First-principles data

Si2CGe (P3m1), (11-20) surface, 3.5 Å film / DFT (r2SCAN) / surface energy: 0.41 J/m²
ilmenite-type NaNbO3 (R-3), (10-11) surface, 4.5 Å film / DFT (PBE) / surface energy: 0.53 J/m²